formula & symmetry & system & functional & remark & result \\
\hline
Ti7TaC4 & R3m & neutral V_C (next to 6 Ti), 24-atom simulation cell & DFT-HSE06 & - & DOS within ~0.4 eV of EF 0.483 states/eV per atom \\
PtTe & R-3m & - & vdW-DF3-opt2 & - & DOS within ~0.4 eV of EF 0.466 states/eV per atom \\
Nb3Mo9Al4 & P-4m2 & - & DFT-r2SCAN & - & DOS within ~0.4 eV of EF 0.502 states/eV per atom \\
IrCoNiAl3 & Amm2 & - & DFT-r2SCAN & - & DOS within ~0.4 eV of EF 0.277 states/eV per atom; spin polarisation of the electronic states near the Fermi level 26.65 %; largest single-site spin moment (m_max) 1.085 μB \\
hexagonal WC & - & Si_C, 5.56% Si doping & HSE12 & - & DOS within ~0.4 eV of EF 0.092 states/eV per atom \\
Sr2NbO4 & I4/mmm & - & r2SCAN+D3(BJ) & - & DOS within ~0.4 eV of EF 0.356 states/eV per atom \\
In5AlN3P3 & P3m1 & neutral F_i, 36-atom simulation cell & DFT-HSE06 & - & DOS within ~0.4 eV of EF 0.103 states/eV per atom \\
La2RuN3 & Immm & C substituting for N (next to 2 Ru), 1 in 15 & DFT-r2SCAN & - & DOS within ~0.4 eV of EF 0.604 states/eV per atom \\
Ti2GaC & R3m & - & WC & - & DOS within ~0.4 eV of EF 0.418 states/eV per atom \\
Hf2Ni12Si7 & P-3 & As substituting for Si (6-fold site), 1 in 14 & DFT-r2SCAN & doubtful: the average over energy may be far from the value at the Fermi level itself, and can even change the other way & DOS within ~0.4 eV of EF 0.493 states/eV per atom \\
Hf4RhAu & P4/mmm & Y substituting for Hf (13-fold site), 1 in 16 & r2SCAN+SOC & - & DOS within ~0.4 eV of EF 0.648 states/eV per atom \\
NbW3S7Se & Cm & neutral V_S (site 6 of 7), 24-atom simulation cell & HSE06+D3(BJ) & - & DOS within ~0.4 eV of EF 0.119 states/eV per atom \\
W3Mo5N4 & Pmm2 & - & DFT-PBEsol & - & DOS within ~0.4 eV of EF 0.633 states/eV per atom \\
NiPdIr4Si4 & C2/m & - & DFT-r2SCAN & - & DOS within ~0.4 eV of EF 0.421 states/eV per atom; GH 51.27 GPa; E_Hill 143.0 GPa; E_mix (ref. NiIr2Si2 and PdIr2Si2, both P-3m1) 7.554 meV/atom; isotropic Poisson ratio (VRH) 0.395; polycrystalline P-wave velocity 4.858 km/s \\
TiNi2Al3 & P4/mmm & Mo_Ti, sublattice concentration 1/4 & DFT-HSE06 & - & DOS within ~0.4 eV of EF 0.343 states/eV per atom \\
Sc2Hf2N3 & P-1 & neutral Hf vacancy, 28-atom cell & r2SCAN+D3(BJ) & - & DOS within ~0.4 eV of EF 0.318 states/eV per atom \\
Rb2VCl4Br2 & I4/mmm & Ba substituting for Rb, 1 in 8 & DFT-r2SCAN & - & DOS within ~0.4 eV of EF 0.246 states/eV per atom; spin polarisation of the electronic states near the Fermi level 99.92 %; cell spin magnetic moment 5 μB; largest single-site spin moment (m_max) 1.235 μB \\
V3RuNi3Si5 & R3m & Nb_V (site 2 of 3), sublattice concentration 1/9 & DFT-r2SCAN & - & DOS within ~0.4 eV of EF 0.453 states/eV per atom; spin polarisation of the electronic states near the Fermi level 4.04 %; cell spin magnetic moment 6.171 μB; largest single-site spin moment (m_max) 1.000 μB \\
Ni4Au2Si7 & C2/m & - & r2SCAN+SOC & - & DOS within ~0.4 eV of EF 0.176 states/eV per atom \\
Sc6Al2CN & I4/mmm & Ge_Al, sublattice concentration 1/6 & DFT-PBEsol & - & DOS within ~0.4 eV of EF 0.378 states/eV per atom \\
Ca2Pd2Cu4P5 & I4/mmm & neutral V_Ca, 26-atom simulation cell & MS0 & - & DOS within ~0.4 eV of EF 0.347 states/eV per atom \\
Hf12Co3Pt & Fm-3 & - & BEEF-vdW & - & DOS within ~0.4 eV of EF 1.299 states/eV per atom \\
LaIr2Ge & I4_1/amd & neutral V_Ir (site 2 of 3), 32-atom simulation cell & DFT-PBEsol & - & DOS within ~0.4 eV of EF 0.478 states/eV per atom \\
La4BiTe7 & P-4m2 & neutral V_Te (site 4 of 5), 24-atom simulation cell & DFT-HSE06 & - & DOS within ~0.4 eV of EF 0.241 states/eV per atom \\